Calculated properties

r2SCAN gives Cl4CuSc in Cmcm a shear modulus G of 13 GPa and a Young's modulus E of 34 GPa.